Computed values

## F6Na2Pu (P321, trigonal)
DFT (r2SCAN) results
remark: the magnetic order is undecided
total magnetic moment per atom: 0.4 μB/atom

## Br9Cs3Fe2 (P6_3/mmc, hexagonal)
r2SCAN+rVV10 results
E_f: -1.4 eV atom⁻¹

## CoO6WZn2 (R3, rhombohedral)
r2SCAN+U results
ρ_calc: 7.26 g cm⁻³
formation energy with respect to competing phases: 56 meV/atom

## NiInCl3 (I4/mcm)
r2SCAN+U+rVV10 results
highest magnetic moment on any atom: 1.63 μ_B
saturation magnetization: 0.00 T
FM stabilisation energy against the most favourable competing order: -134 meV per magnetic atom

## F4Mo (Im-3m, cubic)
r2SCAN+U results
ρ_calc: 5.22 g cm⁻³

## EuTh2MgP4 (R-3m)
DFT (r2SCAN) results
volume: 24 Å³ per atom

## N5Nb3TaY (R-3m, rhombohedral)
DFT (r2SCAN) results
E_f: -1.4 eV atom⁻¹

## CrHfO6Ta (P312, trigonal)
DFT (PBE) results
highest magnetic moment on any atom: 2.32 μ_B
saturation magnetization: 0.00 T
FM stabilisation energy against the most favourable competing order: -4 meV per magnetic atom

## AlB2-type B2Y
DFT (PBE) results
elastic shear modulus: 152.7 GPa
modulus of elasticity: 350 GPa

## GeO3Zn ilmenite
hybrid DFT (HSE06) results
calculated E_gap: 4.4 eV

## Cu2F10MnNi2 (P2_1/c, monoclinic)
r2SCAN+U results
highest magnetic moment on any atom: 4.13 μ_B
saturation magnetization: 0.00 T
FM stabilisation energy against the most favourable competing order: -42 meV per magnetic atom

## Ca3Mn4Si4 (I4/mmm), double counting: fixed, kelvin: 600
PBEsol+DMFT at 600 K with a fixed double counting results
magnetic-ion share of the DMFT DOS at the gap edge where that share is smaller (0 if gapless or if a wide band sets the gap): 0.0 %

## AgAuIn2Se4 (Pc, monoclinic)
hybrid DFT (HSE06) results
calculated E_gap: 1.6 eV

## As2CeLi2 (P-3m1, trigonal)
DFT (PBE) results
E_f: -1.0 eV atom⁻¹

## As2PoTe2 (C2/m)
r2SCAN+rVV10 results
E_f: 0.0 eV atom⁻¹

## SrIn2P2 (P63/mmc)
G₀W₀@r2SCAN results
minimum direct G0W0 band gap (r2SCAN starting point): 1.04 eV
difference between the direct and fundamental band gaps (G0W0 from r2SCAN): 0.00 eV

## Ni4Sb4Zr3 (P-43m, cubic)
DFT (r2SCAN) results
calculated Eg^dir: 1.04 eV

## antiperovskite BrORb3
r2SCAN+rVV10 results
total magnetic moment per atom: 0.0 μB/atom

## FNRe (Pmn2_1, orthorhombic), spin polarisation off
DFT (r2SCAN) results
volume: 12 Å³ per atom

## AuY (Pnma, orthorhombic)
DFT (PBE) results
total magnetic moment per atom: 0.0 μB/atom

## Ruddlesden-Popper Sr2ZrO4 (I4/mmm)
DFT (PBE) results
E_f: -3.1 eV atom⁻¹

## MnTh2GeO3 (P4/nmm)
DFT (r2SCAN) results
volume: 16 Å³ per atom

## CuGaTh (I4_1md, tetragonal)
DFT (r2SCAN) results
E_f: -0.4 eV atom⁻¹

## Ni3CoO4 (R-3m)
DFT (r2SCAN) results
total magnetic moment per atom: 0.1 μB/atom